Calculated properties

BaAuSb (space group I41md) | r2SCAN+rVV10 | principal EFG component V_zz at the Au site 46.7 ×10²¹ V/m² | Au quadrupolar asymmetry parameter η_Q 0.00